Computed values

formula; space group; method; shear modulus [GPa]; Young's modulus [GPa]
Co3Ni; P63/mmc; r2SCAN; 114; 293
Hg₃TeSe₂; Cc; r²SCAN+rVV10; 13; 35
B11 TiAu; -; r2SCAN; 68.5; 179
half-Heusler MgPdSb; F-43m; r2SCAN; 34; 90
C₃O₆N₈; P2₁2₁2; r²SCAN+D4; 6; 16
HfV₂B₂; I4/mmm; r2SCAN; 143.2; 355
MgSe₂O₅; Pbcn; r2SCAN; 38; 96
CaGa₂SnN₄; I-42m; r2SCAN; 56; 148